Calculated properties

With r2SCAN+rVV10 shifted to the HSE06 gap, we obtain for NaAu3ZrSe4 [#215] a direct-transition absorption coefficient α(589 nm) of 7.1 per μm and an ideal PCE at 0.5 μm absorber thickness (direct transitions only) of 24.6 %.
Calculations on ordered Na0.5Li0.5PdF3 [#146] with r2SCAN yield a V/N of 12.7 Å³/atom.